Calculated properties

Calculations on Cl on O's site in amorphous InGaZnO4 of low density (5.24 g/cm³) (Fermi level at the conduction band minimum, against ½Cl2 and ½O2) with DFT-HSE06 (remark: a learned potential made the glass; not checked against measurements) yield a formation energy standard deviation among defect sites, charge +1 of 0.34 eV.